Calculated properties

At the PET-OMat-S (machine-learned potential) level, CuCdZn<sub>2</sub>O<sub>4</sub> in Amm2 (remark: without LO-TO splitting) shows an ω<sub>max</sub>(Γ) of 545 cm⁻¹. At the MACE-MPA-0 (machine-learned potential) level, ordered PbSe<sub>0.25</sub>S<sub>0.75</sub> in Pm-3m (remark: without LO-TO splitting) shows an ω<sub>max</sub>(Γ) of 100 cm⁻¹. At the PET-MAD-S 1.6 (machine-learned potential) level, Pb2Zn2Se2TeS in P3m1 (remark: without LO-TO splitting) shows an ω<sub>max</sub>(Γ) of 275 cm⁻¹. According to PET-OMAD-S (machine-learned potential), B<sub>4</sub>PAsSb<sub>2</sub> in Cm (remark: without LO-TO splitting) has an ω<sub>max</sub>(Γ) of 732 cm⁻¹.